## Ga₄S₃Se (space group P-6m2), Al_Ga (site 3 of 4), 1 out of 32
PET-OMat-S+D3(BJ) (machine-learned potential) results
substitution energy: -0.46 eV

## pyrite N₂Pt
PET-MAD-S 1.6 (machine-learned potential) results
formation energy from the elements: 0.32 eV atom⁻¹

## YAlCO (space group P63mc), (11-20) surface, 3.4 Å film
PBEsol results
ionization energy: 3.67 eV

## Mg2Pd5Ag3Au2 (space group Cm)
SevenNet-l3i5 (machine-learned potential) results
formation energy from the elements: -0.33 eV atom⁻¹

## Ti3Pd5 (space group Ibam)
HSE06 results
N(E) within ~0.4 eV of E_F: 0.469 states/eV per atom

## Ba2CaAu (space group R3m), neutral O interstitial, 28-atom cell
HSE06 results
N(E) within ~0.4 eV of E_F: 0.875 states/eV per atom

## δ-Al₃Pd₂ (space group P-3m1), Pb_Pd, Pb doping level: 8.33%
r2SCAN results
length of lattice vector a: 4.274 Å
unit-cell edge length c: 5.195 Å
mean dopant-site bond length (CN = 11): 2.914 Å
per-atom volume change ΔV/V_0: 3.393 %

## AuCu₅ (100) surface (space group Cmmm), thickness t = 9.2 Å
r2SCAN+SOC results
surface energy γ: 1.63 J/m^2

## MoO₅Sr₂ (space group C2/m)
rev-vdW-DF2 results
computed largest spacing between adjacent energy levels near the Fermi level: 2.527 eV
computed HOMO-LUMO energy gap ΔE_HL: 2.527 eV

## Ba₃LaO₄ (space group C2/m)
PBEsol results
N(E) within ~0.2 eV of E_F: 0.223 states/eV per atom
Voigt–Reuss–Hill shear modulus: 43.59 GPa
Hill-averaged Young's modulus: 111.9 GPa
Poisson's ratio (Voigt–Reuss–Hill average): 0.283
polycrystalline longitudinal elastic wave velocity v_l: 4.671 km s⁻¹
aggregate shear-wave velocity V_S: 2.569 km s⁻¹

## RhSiTi (100) surface (space group Pnma), thickness t = 6.2 Å
rev-vdW-DF2 results
WF: 3.22 eV

## Nb₃Se₄ (space group P6₃/m), Te_Se (6-fold site), 1 out of 24
GFN1-xTB (tight binding) results
N(E) within ~0.4 eV of E_F: 0.995 states/eV per atom